Simulation summary

r²SCAN-D4//ωB97X-D3(BJ) predicts that the F-loss channel forming CF3CHCF3⁻ in DEA to gaseous CF3CHFCF3 (parent molecule: 1,1,1,2,3,3,3-heptafluoropropane) (remark: not checked against measurements) has a thermodynamic threshold (T = 0 K) of 2.02 eV.
DD-r²SCAN gives Hg(Si) in β-trisilicon tetranitride [P63/m] (in its lowest form at each charge) (remark: not checked against measurements) a lowest principal elastic dipole moment at charge -2 and E_F = E_v (positive sign: defect expands the lattice) of 21.5 eV, a middle eigenvalue of the elastic dipole tensor, charge state -2, E_F at the valence band maximum (positive for lattice expansion) of 32.7 eV and a highest elastic dipole principal value for the defect with charge -2, Fermi level at the top of the valence band (expansion positive) of 32.8 eV.
r²SCAN with semicore states gives an O atom (bonded to 2 In and 1 Ga at 1.77 to 2.09 Å) in a-InGaZnO (In:Ga:Zn = 2:3:1) (defect-free, quenched sample 2) (remark: such values missed their lab check; a learned potential made the glass) a ¹⁷O QCC (C_Q) of 4.17 MHz.
DFT (r2SCAN) predicts that an H atom (neighbours Zn at 1.72 Å (which has 3 O), In at 2.02 Å (5 O); nearest O at 2.49 and 2.64 Å) at an O vacancy holding one H (charge -1; as H on metal; the missing O was bonded to 2 In and 2 Zn; nearest metals In at 1.7 Å, Zn at 1.9 Å, Zn at 2.0 Å, Zn at 2.6 Å and Zn at 3.3 Å) in amorphous In-Ga-Zn oxide (In:Ga:Zn = 1:1:2) (remark: such values missed their lab check, which had only other elements; a learned potential made the glass; it may ionize in a larger cell; metals trap two of the electrons, and in HSE06 such forms are almost never as stable as charge +1; includes a lasting rearrangement of the glass) has a ²H C_Q of 0.056 MHz and an EFG asymmetry parameter η of 0.14.
HSE06 on r²SCAN geometries predicts that tetragonal SnO2 (P42/mnm) doped with 8.6×10²⁰ cm⁻³ Zr (3.12% of the Sn sites) (periodic array of neutral dopants, at the undoped r2SCAN lattice, no spin-orbit coupling) (remark: not checked against measurements) has a dopant-induced VB edge shift (host-core reference) of 0.002 eV, a spectral weight retained by the valence band edge of 100 %, an atom-projected weight of Zr at the valence band edge E_V of 0.0 %, a CBM energy of the doped crystal relative to the pristine CBM, after alignment at the host cores of 0.138 eV, a spectral weight retained by the conduction band edge of 95 % and a proportion of the CBM wavefunction residing on Zr of 0.4 %.
DD-RSH-CAM gives B on Mg's site in rutile MgF2 [P42/mnm] a distance between B and its nearest neighbor F in the +1 charge state of 1.34 Å, a distance of the B atom from the lattice site, charge +1 of 0.73 Å, a distance between B and its nearest neighbor F in the 0 charge state of 1.41 Å, a distance of the B atom from the lattice site, charge 0 of 0.70 Å, a distance between B and its nearest neighbor F in the -1 charge state of 1.38 Å and a distance of the B atom from the lattice site, charge -1 of 1.43 Å.
hybrid DFT (HSE06) predicts that Ba(Hf) in monoclinic hafnium(IV) oxide [P21/c] (net spin 1 μB at charge +1 and 0 μB at charge 0) (remark: from an extrapolated curve; such barriers missed their lab check, and real ones can be far lower) has a classical electron capture barrier at charge +1 from the configuration coordinate diagram of 1.82 eV.
HSE06-D3(BJ)//r²SCAN+rVV10 gives the reaction SiMe2(nOct)(NMe2) → SiMe2(nOct)* + NMe2* (SiMe2(nOct)(NMe2) = (dimethylamino)dimethyl(octyl)silane) on amorphous Al2O3 with 7.2 OH per 100 Å² of surface (2.22 nm² cell) (remark: r2SCAN+rVV10 missed its lab check on barriers; a lower path may exist; crowded by its periodic images; one patch of a glass that a learned potential made; the slab has a lower form) an activation energy E_a referenced to the adsorbed state of 2.18 eV.